| Formula | Symmetry | Case | Functional | Remark | Substitution energy E_sub [eV] |
|---|---|---|---|---|---|
| Cd2Zn3S5 | C2 | In substituting for Zn (site 2 of 2), 1 in 9 | MACE-MPA-0 (machine-learned potential) | - | 0.80 |
| AgNbO7Se2 | Cmcm, #63 | Se-site Te (TeSe), 1 out of 8 | PET-OMat-S+D3(BJ) (machine-learned potential) | - | -0.88 |
| CoO4U | Imma, #74 | Co-site Fe (FeCo), 1 out of 4 | DFT (PBEsol) | - | -0.72 |
| RbCaH3 (rubidium calcium hydride) | Pm-3m, #221 | Ca-site Y (YCa), 1 out of 8 | hybrid DFT (HSE06) | doubtful: it includes the strain energy of another functional's geometry | 0.93 |
| C40 chromium disilicide | - | Si-site Re (ReSi), 1 out of 18 | PET-OMAD-S (machine-learned potential) | - | 2.37 |
| Hf5RuZn4 | P4/mmm, #123 | Hf-site Ti (TiHf) (site 1 of 3), 1 out of 20 | SG4 | - | 0.05 |
| Ba2Pd4Sb3Sc | C222, #21 | Ba-site La (LaBa), 1 out of 6 | DFT (PBEsol) | - | -0.47 |
| Co3La3Sb | P63/m, #176 | Sb-site Ge (GeSb), 1 out of 4 | hybrid DFT (HSE06) | doubtful: the cells may be in different spin or electronic states, so their differences needn't come from the stated change | 0.88 |
| As2HfP2Ti3 | P3m1, #156 | P-site Se (SeP) (next to 6 Ti), 1 out of 8 | hybrid DFT (HSE06) | - | 0.60 |
| Ag2ZnI4 (silver zinc iodide) | Pmn21, #31 | Zn-site Li (LiZn), 1 out of 4 | MS-PBEl | doubtful: it includes the strain energy of another functional's geometry | -0.34 |
| Rb2Cu2STe | Amm2 | Sb substituting for S, 1 in 6 | DFT (PBEsol) | - | 2.45 |
| RhTi2 | I4/mmm, #139 | Ti-site Sn (SnTi), 1 out of 18 | DFT (PBEsol) | - | 0.15 |
| A15 GeMo3 | - | Mo-site Zn (ZnMo), 1 out of 24 | DFT (r2SCAN) | - | 1.57 |
| B6P5Sb | Cm, #8 | P-site S (SP) (site 4 of 5), 1 out of 10 | PET-OMAD-S (machine-learned potential) | - | 1.12 |
| Ge2SiSn3 | Pmm2, #25 | Si-site P (PSi) (site 1 of 2), 1 out of 4 | PET-MAD-S 1.6 (machine-learned potential) | - | 0.10 |
| six-layer hexagonal barium ruthenium trioxide | - | Ba-site K (KBa) (site 1 of 2), 1 out of 6 | DFT (PBEsol) | - | 2.82 |